First-principles data

The Se primary knock-on atom (PKA) in Se₂W (2H phase, one run with a 46.9 eV PKA bonded to 3 W atoms, 150-atom cell at 0 K, r2SCAN+rVV10 lattice constants, PKA launched ~3° off [000-1] and 128° from the vector to a bonded neighbour, aimed 0.2 Å wide of the W atom 4.9 Å in front) was studied in HSE06 on r²SCAN geometries (remark: not checked against measurements; run without spin, though a magnetic state lies lower), where its energy stored in the relaxed damage equals 8.94 eV.
Within RPBE on r²SCAN geometries, Ir migration by the vacancy mechanism in TiSi2 [Cmcm] (on Ti's site, paired with a vacancy of Ti, axes a < c < b) (remark: not checked against measurements) is found to have a solute-vacancy binding energy (positive if they attract) of 0.16 eV.
Within r2SCAN, a Ga atom (bonded to 4 O; 2.41 Å from the defect) at an O vacancy holding one H (charge -1; as H on metal; the missing O was bonded to 3 Ga; nearest metals Ga at 1.4 Å, Ga at 1.9 Å, Ga at 2.0 Å, Ga at 3.2 Å and Ga at 3.5 Å) in amorphous In-Ga oxide (In:Ga = 1:5) (remark: not checked against measurements; a learned potential made the glass; metals trap two of the electrons, and in HSE06 such forms are almost never as stable as charge +1; without the cell's charged background, about 0.2 eV higher per unit of positive charge; with the core hole its sign may differ) is found to have an initial-state Ga 1s binding-energy shift (relative to its element's mean in the defect-free film) of 0.39 eV and an initial-state Ga 1s binding-energy shift (relative to the same atom without the defect) of 0.04 eV.
HF₂⁻-induced Si–Si cleavage of SiF₃-SiH₂OH in water (cluster model for Si) (extra explicit waters: 3, etchant: 1 M, mechanism: associative) was studied in ωB97M-V/SMD//B3LYP-D4 (remark: this method missed its lab check), where its Gibbs energy of the reactant complex relative to the separated reactants (25 °C) equals 2.3 kJ/mol, its Gibbs energy of the first transition state relative to the separated reactants (Si-F forms, 25 °C) equals 3.3 kJ/mol, its Gibbs energy of the first intermediate relative to the separated reactants (adduct, 25 °C) equals -26.7 kJ/mol, its Gibbs energy of the second transition state relative to the separated reactants (Si-F forms and H transfer, 25 °C) equals -5.5 kJ/mol, its Gibbs energy of the second intermediate relative to the separated reactants (adduct, 25 °C) equals -15.5 kJ/mol and its Gibbs energy of the third transition state relative to the separated reactants (Si-Si breaks, 25 °C) equals 21.4 kJ/mol.
An ordered monolayer of the thiol C10H5F17S (R-SH → RS* + ½ H2, R = 1H,1H,2H,2H-perfluorodecyl) on bare tetragonal W2N(001), of the β-Mo2N type (2.18 molecules per nm², 2 per cell) was studied in r²SCAN+rVV10 on rev-vdW-DF2 geometries (remark: not checked against measurements), where its work function of the uncoated surface equals 3.92 eV.
Osmium at the indium position in c-In₂O₃ (charge +2, spin 3/2, on the In site with 6 O at a mean 2.18 Å, about S6 symmetry, nucleus: In with 6 O at 2.10 to 2.33 Å, 3.37 Å from the atom with the most spin, mean of 6 alike) was studied in HSE06 (remark: the isotropic part lacks core polarization), where its principal ¹¹⁵In hyperfine value (smallest in size) equals 52.0 MHz, its principal ¹¹⁵In hyperfine value (middle in size) equals 52.5 MHz and its principal ¹¹⁵In hyperfine value (largest in size) equals 60.7 MHz.
C on O's site next to Si on Hf's site in HfZrO4 [Pc] (polar orthorhombic phase, Hf and Zr in alternate (001) planes, charge +1, spin 1/2, on the O site with 2 Hf and 1 Zr at a mean 2.11 Å, about C1 symmetry, nucleus: Si with 3 O at 1.65 to 1.70 Å and 1 C at 1.85 Å, part of the defect, 1.85 Å from the atom with the most spin) was studied in PBEsol on HSE06 geometries (remark: the isotropic part lacks core polarization), where its isotropic ²⁹Si hyperfine coupling a equals 38.4 MHz and its axial ²⁹Si hyperfine coupling b (A∥ = a + 2b) equals -3.10 MHz.
Within r2SCAN, an O atom (bonded to 2 Ga and 1 Zn; 2.44 Å from the defect) at an O vacancy (charge 0; the missing O was bonded to 3 Ga; nearest metals Ga at 1.6 Å, Ga at 2.5 Å, Zn at 2.6 Å, Ga at 2.6 Å and Ga at 3.3 Å) in amorphous 1:3:2 indium-gallium-zinc oxide (remark: such values missed their lab check; a learned potential made the glass) is found to have a quadrupole coupling C_Q of ¹⁷O of 4.92 MHz and a field-gradient asymmetry η of 0.87.
Within HSE06 on r²SCAN+rVV10 geometries, rocksalt-structured GaN with 4.17% of its cation sites taken by Li and 4.17% by P (zero stress, one Ga₄₄Li₂P₂N₄₈ special quasirandom structure (SQS)) (remark: this method missed its lab check) is found to have a calculated band gap (counting any defect levels) of 2.3 eV.
Within G0W0@r²SCAN + r²SCAN relaxation energies, cadmium at the niobium position in B-Nb₂O₅ [C2/c, no. 15] (remark: a charge may not be stable; the host's gap is unsure; the carriers probably lie mostly on the host's atoms; a doubtful quasiparticle; not converged with the cell's size; not checked against measurements) is found to have a transition level above valence band (+2/+1) of 0.53 eV.
Pd on In's site in zinc-blende InP [F-43m] (net spin 2 μB at charge -1 and 1 μB at charge -2) was studied in HSE06 (remark: the spin is unsure; such barriers missed their lab check, and real ones can be far lower), where its classical capture barrier from the configuration-coordinate curves (electron capture at charge -1) equals 0.00 eV, its Marcus capture barrier (electron capture at charge -1) equals 0.01 eV and its Marcus capture barrier (hole capture at charge -2) equals 1.66 eV.
Within HSE06 ΔSCF on r²SCAN geometries, the complex formed by a phosphorus monovacancy and tellurium at the phosphorus position in zinc-blende GaP (charge +2, atom: Te with 4 Ga at 2.63 to 2.82 Å, part of the defect) (remark: such values missed their lab check, which had only other elements; one k-point can split like atoms by about 0.3 eV) is found to have a core-level Te 3d binding-energy shift (relative to Te on P's site at charge +1) of 0.12 eV.